First-principles data

## 4H-CSi, Al_Si–Al_Si pair, 4H polytype, charge -1, spin 1/2, on the hexagonal site of Si and the hexagonal site of Si, about Cs symmetry, nucleus: Si with 4 C at 1.85 to 1.90 Å, 3.57 Å from the atom with the most spin, mean of 4 alike
HSE06 results
remark: the isotropic part lacks core polarization
²⁹Si isotropic hf coupling (Axx + Ayy + Azz)/3: 9.30 MHz
b(²⁹Si) (A∥ = a + 2b): 0.14 MHz